Calculated properties

r²SCAN with a full core hole gives an O atom (neighbours Ga at 1.81 Å (which has 4 O), Zn at 1.94 Å (5 O), Zn at 1.99 Å (3 O); 2.85 Å from the defect) at an O vacancy (charge 0; the missing O was bonded to 1 In, 1 Ga and 1 Zn; nearest metals In at 1.7 Å, Zn at 2.0 Å, Ga at 2.1 Å, Zn at 2.8 Å and Ga at 3.1 Å) in a-InGaZnO4 (cooling rate 3 K/ps) (1 eV broadening, energy scale calibrated to ZnO's measured peak) (remark: such values missed their lab check; a learned potential made the glass; it may ionize in a larger cell) an onset of the O K-edge absorption (where the cross-section reaches 0.25 Mb) of 531.66 eV, a centroid of the O K-edge absorption (over 528 to 548 eV) of 538.63 eV, a peak energy of the O K-edge absorption (1st of 3 peaks) of 535.3 eV, a peak energy of the O K-edge absorption (2nd of 3 peaks) of 540.5 eV and a peak energy of the O K-edge absorption (3rd of 3 peaks) of 542.6 eV.

DFT (r2SCAN) gives tetragonal (P42/nmc) ZrO2 with Ge on 6.25% of the cation sites and Ce on 6.25% of the cation sites (stress-free, one quasi-random Zr28Ge2Ce2O64 cell) (remark: not checked against measurements) a mean optical permittivity of 5.19.

ωB97M-V//ωB97X-D3(BJ) gives the silyl-transfer reaction RuOF4 + SiHCl3 → RuO(SiCl3)F3 + HF in the gas phase (remark: not checked against measurements) an activation enthalpy at 298 K (from separated reactants, singlet path) of 142.4 kJ/mol.

DD-PBE0 on HSE06 geometries gives Zr on La's site next to a vacancy of O in hexagonal La2O3 (P-3m1) (charge +2, spin 1/2, on the O site with 4 La at a mean 2.39 Å, about C3v symmetry, nucleus: Zr with 6 O at 2.14 to 2.18 Å, part of the defect, 4.04 Å from the atom with the most spin) a net spin on the atom (in its Voronoi cell) of 0.052 electrons.

DFT (r2SCAN) predicts that B on Al's site next to interstitial N in wurtzite AlN (P63mc) (charge +1, Cs symmetry) (remark: the ground state's spin is unsure) has a bond length N-N (at the defect) of 1.277 Å, a mean distance from B to 4 N neighbours (for the defect's B) of 1.622 Å and a net spin moment of 2 μB.

TASK on r²SCAN geometries predicts that heavily Se-doped GaAlAs2 (P-4m2) with 3.12% substitution on the As sublattice (6.8×10²⁰ cm⁻³) (ordered alloy, periodic array of neutral dopants, at the undoped r2SCAN lattice, no spin-orbit coupling) (remark: not checked against measurements; the sampled k-points may miss some valleys) has a Fermi level above the conduction band edge of 0.471 eV.

RPBE-D3(0) on r²SCAN+rVV10 geometries predicts that one Si atom on a suspended h-BN monolayer with a six-atom vacancy formed by removing one ring (remark: barely checked against measurements) has a binding energy (at its deepest site, against the free atom, positive if bound) of 6.36 eV and an energy relative to an adatom on the pristine sheet (at its deepest site) of -5.70 eV.

ωB97M-V//ωB97X-D3(BJ) gives the CrO2Cl + CH3Cl abstraction channel of the gas-phase CrO2Cl2 + CH3 reaction a Eckart tunneling factor at the highest transition state (100 °C) of 1.1, a Eckart tunneling factor at the highest transition state (200 °C) of 1, a Eckart tunneling factor at the highest transition state (300 °C) of 1 and a Eckart tunneling factor at the highest transition state (400 °C) of 1.

HISS predicts that a C vacancy with added 3 H near the interface of nitrided SiO2 on the polar faces of 4H-SiC (3.8 Å into the 4H-SiC from interface 1, the Si face, (0001), of 4H-SiC against nitrided SiO2) (remark: one site in one model; not checked against measurements) has a passivation reaction energy (negative if exothermic) exchanging atoms with H2 molecules (Fermi level at mid-gap of 4H-SiC) of -0.88 eV.

G0W0@ωB97X-D3(BJ)//ωB97X-D3(BJ) predicts that gaseous Bi(OMe)3 (name: trimethoxobismuth) (remark: not checked against measurements) has a binding energy of occupied level 2 (counted from the highest, with levels of like energy grouped) of 10.8 eV, a binding energy of occupied level 3 (counted from the highest, with levels of like energy grouped) of 11.1 eV, a binding energy of occupied level 4 (counted from the highest, with levels of like energy grouped) of 12.9 eV, a binding energy of occupied level 5 (counted from the highest, with levels of like energy grouped) of 14.7 eV, a binding energy of occupied level 6 (counted from the highest, with levels of like energy grouped) of 14.8 eV and a binding energy of occupied level 7 (counted from the highest, with levels of like energy grouped) of 15.5 eV.

r²SCAN ΔSCF on HSE06 geometries predicts that an O atom (bonded to 2 Si at 1.61 to 1.68 Å with an angle of 134°; 3.3 Å from the defect's centre; 0.8 Å into the amorphous SiO2 from the interface) at a Si dangling bond (backed by three Si) (charge -1; 0.5 Å into the Si0.75Ge0.25 from the interface) in a stack of SiO2 on Si0.75Ge0.25(001) strained to Si (remark: atoms' shifts narrowly missed their lab check; one small model of the interface; the alloy is an ordered stand-in) has a core-level O 1s binding-energy shift (relative to the same atom without the defect) of -0.55 eV.

r²SCAN+rVV10 predicts that a free-standing (100) film of 6 cation layers cut from non-polar orthorhombic (Pbcn) Hf0.5Zr0.5O2 (indexed on a 4.9 × 5.7 × 5.2 Å cell, Hf and Zr in alternate planes, with 1 × (O replaced by 2 F) on each face per 30 Å² cell) (remark: not checked against measurements) has a mean bond length of O bound to 3 cations (at the surface) of 2.08 Å and a mean Bader charge of O bound to 3 cations (at the surface) of -1.31 e.

DFT (r2SCAN) predicts that Sn-doped MgZnO2 (Pmc2₁), 12.5% Sn_Mg, 2.6×10²¹ cm⁻³ (ordered alloy, periodic array of neutral dopants, at the undoped r2SCAN lattice, no spin-orbit coupling) (remark: not checked against measurements; the host is distorted throughout the cell) has a theoretical mean energy of the second-lowest impurity band in the gap (above the valence band edge) of 1.45 eV, a theoretical bottom of the second-lowest impurity band in the gap (above the valence band edge) of 0.97 eV, a theoretical top of the second-lowest impurity band in the gap (above the valence band edge) of 1.61 eV, a filling of the second-lowest impurity band in the gap of 100 %, a share on Sn of the second-lowest impurity band in the gap of 30 % and a share on Sn's neighbors of the second-lowest impurity band in the gap of 52 %.

DLPNO-CCSD(T)/CBS//B3LYP-D4 plus ωB97M-V/SMD solvation predicts that B–O bond cleavage in B(OH)2-OSi(OH)3 (a borosilicate glass cluster model) by HF in aqueous solution (no further explicit waters, etchant at 1 mol/L, associative path) (remark: this method missed its lab check; the change with temperature is unreliable) has a log10 of the Eyring rate per bond in s⁻¹ (80 °C, 1 mol/L of etchant) of -4.6.

hybrid DFT (HSE06) gives the In-Y pair (In_Hf–Y_Hf) in monoclinic hafnium oxide (P21/c) (charge -1, spin 1/2, about C1 symmetry, nucleus: O with 3 Hf at 2.06 to 2.13 Å, 2.54 Å from the atom with the most spin) (remark: this charge is never the stable one) a net p spin on the atom (in its PAW sphere) of 0.061 electrons.

HSE06 on r²SCAN geometries predicts that an O atom (bonded to 3 Ga; 3.11 Å from the defect) at an O vacancy (charge 0; the missing O was bonded to 3 Ga; nearest metals Ga at 1.5 Å, Ga at 1.5 Å, Ga at 2.4 Å, Ga at 3.0 Å and Ga at 3.0 Å) in indium gallium oxide (amorphous, 1 In per 2 Ga) (remark: such values missed their lab check; a learned potential made the glass) has a quadrupole coupling C_Q of ¹⁷O of 6.76 MHz.